Ba2ZrTiN4 [P4mm]
functional: GGA-PBEsol
theoretical smallest valence-to-conduction band gap at the same k-point: 0.732 eV

RbAg3Se2 [P-3m1]
functional: HSE06
theoretical smallest valence-to-conduction band gap at the same k-point: 2.934 eV